DFT-PBEsol predicts that the neutral As vacancy in Sc₂PAs (R3̄m) (28-atom host supercell) has a density of states within about 0.4 eV of the Fermi level of 0.272 states/eV per atom.
rVV10 gives ScMo₂Al₂In₂ (Imm2) a density of states within about 0.4 eV of the Fermi level of 0.547 states/eV per atom.
r2SCAN+SOC gives CaRh₂GaSi (P4/nmm) a density of states within about 0.4 eV of the Fermi level of 0.360 states/eV per atom.
DFT (r2SCAN) predicts that the neutral N vacancy in Ti₃TaN (Pm3̄m) (40-atom host supercell) has a density of states within about 0.4 eV of the Fermi level of 0.672 states/eV per atom.
DFT (LDA) predicts that Sr₃PdSn₃Bi₂ (P31m) has a density of states within about 0.4 eV of the Fermi level of 0.471 states/eV per atom.
hybrid DFT (HSE06) predicts that the neutral Ag vacancy in AgCu₃Al₂ (P3m1) (54-atom host supercell) has a density of states within about 0.4 eV of the Fermi level of 0.230 states/eV per atom.
BEEF-vdW predicts that purple plague (AuAl2) (Fm-3m) has a density of states within about 0.4 eV of the Fermi level of 0.288 states/eV per atom.
DFT-PBEsol predicts that Ru₂CuO₆ (P4₂/mnm) has a density of states within about 0.4 eV of the Fermi level of 0.592 states/eV per atom, a shear modulus (Hill average) of 78.35 GPa, a Young's modulus (Hill average) of 210.7 GPa, an elastic constant C11 of 254.5 GPa, an elastic constant C12 of 207.6 GPa and an elastic constant C13 of 181.9 GPa.
DFT-PBEsol predicts that Fe₁₂PtPd₃ (Im3̄m) has a density of states within about 0.4 eV of the Fermi level of 1.196 states/eV per atom, a spin polarisation near the Fermi level of -39.02 % and a largest spin moment on one atom of 2.696 μB.
DFT (r2SCAN) gives the neutral Y vacancy (next to 1 Bi, 2 P and 3 Te) in Y₆BiP₂Te₃ (P1̄) (36-atom host supercell) (remark: doubtful: the average over energy may be far from the value at the Fermi level itself, and can even change the other way) a density of states within about 0.4 eV of the Fermi level of 0.313 states/eV per atom.
DFT (r2SCAN) gives a neutral Sn-on-Ag antisite (site 4 of 7) in Ag₁₄SnGe (Amm2) (32-atom host supercell) a density of states within about 0.4 eV of the Fermi level of 0.281 states/eV per atom.
hybrid DFT (HSE06) gives a neutral Hf-on-Zr antisite (site 2 of 3) in HfZr₃ (Pmm2) (32-atom host supercell) a density of states within about 0.4 eV of the Fermi level of 0.678 states/eV per atom.
rVV10 predicts that Lu substituting for Ta (14-fold site) in Ta2Se (P4/nmm) (1 in 16) has a density of states within about 0.4 eV of the Fermi level of 0.581 states/eV per atom.
DFT-PBEsol gives an Au-for-Ge substitution in Mn₃Ge (Pm3̄m) (1 out of 8) a density of states within about 0.4 eV of the Fermi level of 1.213 states/eV per atom, a spin polarisation near the Fermi level of 40.59 %, a net spin moment of the cell of 37.96 μB and a largest spin moment on one atom of 1.678 μB.
hybrid DFT (HSE06) predicts that Ag substituting for Au (next to 2 Au, 2 In and 6 Ni) in Ni2Au2In (C2/c) (1 in 12) has a density of states within about 0.4 eV of the Fermi level of 0.374 states/eV per atom.
SCAN gives Ti3TaAl8 (Amm2) a density of states within about 0.4 eV of the Fermi level of 0.408 states/eV per atom.
rVV10 gives Hf2VTe6 (C2/m) a density of states within about 0.4 eV of the Fermi level of 0.521 states/eV per atom, a spin polarisation near the Fermi level of 54.67 % and a largest spin moment on one atom of 1.678 μB.
SG4 gives the neutral Rh vacancy (site 3 of 3) in La₂Rh₄InSn₃ (P4̄m2) (30-atom host supercell) a density of states within about 0.4 eV of the Fermi level of 0.727 states/eV per atom.
optB88-vdW predicts that an O-for-C substitution in TiTaC₂ (I4₁/amd) (1 out of 16) has a density of states within about 0.4 eV of the Fermi level of 0.286 states/eV per atom.
optPBE-vdW predicts that Mn₂CoB₂ (Cmmm) has a density of states within about 0.4 eV of the Fermi level of 0.704 states/eV per atom, a spin polarisation near the Fermi level of -15.16 % and a largest spin moment on one atom of 2.192 μB.
DFT (LDA) predicts that an Al-for-Ni substitution in CoNi₂Sn₄ (R3̄m) (dopant: Al, 12.5%) has a density of states within about 0.4 eV of the Fermi level of 0.565 states/eV per atom.
GAM gives an O-for-S substitution in CoSeS (P2₁3) (1 out of 8) a density of states within about 0.4 eV of the Fermi level of 0.754 states/eV per atom.
DFT-PBEsol gives a neutral native N interstitial in CaLaN₄ (C2) (24-atom host supercell) a density of states within about 0.4 eV of the Fermi level of 0.433 states/eV per atom.
DFT-PBEsol gives Zn₂Mo₃O₈ (P6₃mc) (remark: doubtful: this method may have relaxed the cell to another structure than the given one) a density of states within about 0.4 eV of the Fermi level of 0.108 states/eV per atom.